First-principles data

According to r²SCAN, H_i in an m-HfO2(001) stack with Ti3AlC(001) electrodes on both sides (defect in the m-HfO2 layer, 5.4 Å away from the electrode's terminating plane at interface 1, at a density of 7.5 × 10¹³ cm⁻²) (remark: one site in one model) has a charge state at the electrode Fermi level of -1 e, a Bader electron transfer from the defect to the electrode of -0.25, a net Bader charge of the H atom of -0.60 e and a d(H–Hf), shortest bond of the H atom of 2.07 Å.

According to B2GP-PLYP-D3(BJ)//ωB97X-D3(BJ), the SiF⁺ + F + 2e⁻ channel in electron ionization of gaseous SiF2 (remark: not checked against measurements) has a thermochemical reaction threshold ΔE(0 K) of 13.88 eV.